amorphous InGaZnO4, O atom (of those within 4 Å) whose 1s level changes most at an O vacancy holding one H (charge +1) | HSE06 on r2SCAN geometries (remark: such values missed their lab check; a learned potential made the glass; some sites aren't minima in HSE06; some sites include a lasting rearrangement of the glass) | size of the quadrupole coupling C_Q of ¹⁷O (mean over the 4 sites where it's bonded to 1 In, 1 Ga and 2 Zn) 1.96 MHz | size of the quadrupole coupling C_Q of ¹⁷O (mean over the 3 sites where it's bonded to 1 In and 3 Zn) 2.59 MHz